Within DFT-r2SCAN, substitutional Co on the Y site in bixbyite yttrium sesquioxide (6-coordinate Y site, mean Y–O bond length 2.28 Å, spin-only moments 3 μB (charge +1) and 4 μB (charge 0), charge +1 in a higher-lying local minimum) (remark: the same atoms are lower as another defect; such energies were too low in their lab check) is found to have a classical (Franck-Condon) emission energy for radiative electron capture at charge +1 of 2.90 eV.
O_i near the interfaces of HfO2 with a SiO2 interlayer on Si(110) (in amorphous SiO2, 1.1 Å from interface 1 (SiO2 on the top Si(110) surface), bonded to 2 Si for q = 0 and 2 Si for q = -2) was studied in TASK (remark: one site in one model; a metastable level in HSE06; its rebonding leaves an atom further out short of a bond; the same calculation in HSE06 missed its lab check), where its Fermi energy relative to the Si VBM at which charge states -1 and -2 are equally stable equals 0.34 eV.